With PBE, we obtain for Fe3Pt2Co3 (P-4m2) (+0.5% biaxial strain in the (001) plane) a density of states within about 0.2 eV of the Fermi level of 0.986 states/eV per atom, a spin polarisation near the Fermi level of -61.81 %, a largest spin moment on one atom of 2.797 μB, an energy relative to the unstrained cell of 0.362 meV/atom and a mean in-plane stress, positive in tension of 1.126 GPa.
Calculations on HfZrNbN<sub>3</sub> (I4mm) (+3% biaxial strain in the (001) plane) with PW91 yield a density of states within about 0.2 eV of the Fermi level of 0.394 states/eV per atom.
Calculations on MgZnHF<sub>3</sub> (Cmcm) with optB88-vdW yield an energy of formation of -2.55 eV/atom.
Calculations on MoNb<sub>5</sub>N<sub>6</sub> (Cmmm) with SevenNet-0 (machine-learned potential) yield a bulk modulus of 307 GPa.
Calculations on orthorhombic Mo<sub>2</sub>C (+2% biaxial strain in the (001) plane) with PBEsol yield a volume of 12.5 Å³/atom.
Calculations on a 2D sheet of VReS₄ with r2SCAN yield an ionization energy of 5.78 eV.
With PBE, we obtain for Mn3Ge (Pm-3m) a net moment of 1.31 μB/atom. Experiment gives Mn3Ge (D0_22, I4/mmm) a saturation moment per atom of 0.23 μB (298 K, composition Mn3.4Ge).
With PBE, we obtain for K<sub>2</sub>TaNbO<sub>6</sub> (P4mm) (-1.5% uniaxial strain along [100]) (remark: doubtful) a hole mass (harmonic mean over directions) of 1.553 m_e.